Formula, System, Method, Wiberg bond index between Cd and the carboxyl O of the ligand, Lowest Wiberg bond order from Cd to the ligand's alcohol OH, Highest Wiberg bond order from Cd to the ligand's alcohol OH, Cd–OH Wiberg bond index, Smallest Cd–O(water) Wiberg bond index (WBI), max Wiberg BO for Cd–aqua bonds
[Cd(C4H4O6)(OH)(H2O)2]⁻(aq), "distorted octahedral, singlet, ligand bound by 2 alcohol OH and 1 carboxyl O, protonated at coordinated alcohol O ×2; ligand, in any protonation state: L-tartrate", ωB97M-V/SMD//B3LYP-D4 with no outer waters, 0.11, 0.06, 0.07, 0.26, 0.09, 0.10